Simulation summary

- Hf2CrSi2 (space group P4/mbm), (100) surface, 12.8 Å film: PBEsol+DMFT theoretical band gap 0.00 eV